Calculated properties

Al4TeSeS2, two-dimensional structure by r²SCAN (remark: doubtful) → electron affinity (EA) 3.8 eV
ScAlIn2O6 in R3 by GGA-PBEsol → GH 85.88 GPa, modulus of elasticity (Hill average) 222.5 GPa, C11 330.7 GPa, C12 153.2 GPa, C13 111.0 GPa, C33 247.7 GPa